With DFT-r2SCAN, we obtain for BeScAlTiO6 in Pna21 a density ρ of 3.84 g/cc, an energy above the lowest-energy combination of other phases of 80 meV atom⁻¹ and a cohesive energy of the solid of 6.63 eV per atom.

Calculations on ReIrB2 in Imm2 with DFT-HSE06 yield a calculated band gap of 0.00 eV.

Calculations on La2YC2 in P-3m1 with DFT-r2SCAN yield a V/N of 23.9 Å³ per atom.

With DFT-r2SCAN, we obtain for V6IrSi in P-4m2 a magnetic moment of 0.00 μ_B/atom.

With r²SCAN+rVV10, we obtain for ordered W0.5Mo0.5Te2 in P-6m2 a V/N of 25.8 Å³ per atom.

Calculations on KNaLiP7 in Pbca with DFT-HSE06 yield a calculated direct band gap of 2.83 eV.

Calculations on Li5Ni4GaTi2O12(021) surface in C2 with DFT-r2SCAN (remark: may be polar) yield an E_surf of 1.32 J/m^2.

Calculations on Rb2ZrAs2 in P-4m2 with r²SCAN+rVV10 yield a V/N of 31.9 Å³ per atom.

Calculations on CoAl(BO3)2 in R-3 with r²SCAN+U yield an incompressibility of 233 GPa.

Calculations on AlSi2C2N in R3m with DFT-r2SCAN yield a calculated direct band gap of 4.08 eV.

With r²SCAN+rVV10, we obtain for Tl3TaS2 in P-6m2 a magnetic moment of 0.00 μ_B/atom.

Calculations on the (01-11) surface of Mg2BeSiB2C2 in P3m1 with DFT-r2SCAN yield an E_surf of 1.77 J/m^2.

With r²SCAN, with independent particles, we obtain for Ta2BBi in Cmcm (gap: HSE06) a thickness giving an optical density (OD) of 3 at a wavelength of 193 nm of 46 nm, a 193 nm refractive index (RI) of the film of 1.82 and an extinction coefficient k of the film at 193 nm of 2.33.

Calculations on RbMn8As4Te2 in I4/mmm with DFT-r2SCAN yield a formation energy of -0.51 eV per atom.

With DFT-HSE06, we obtain for CsZnAuTe2 in Cmme a magnetic moment of 0.00 μ_B/atom.

Calculations on MgCo6Si6 in P6/mmm with DFT-r2SCAN yield a shear modulus μ of 132 GPa and a modulus of elasticity of 325 GPa.